DFT results

| compound | space group | theory | adsorption energy of CH3 by HSE06 [eV] |
|---|---|---|---|
| (010) RuIrSn8 surface | C222, #21 | the study of adsorption in HSE06 (starting from r2SCAN's structures) | 0.60 |
| (0001) RuIr2Zn9 surface | R-3m, #166 | the study of adsorption in HSE06 (starting from r2SCAN's structures) | 0.80 |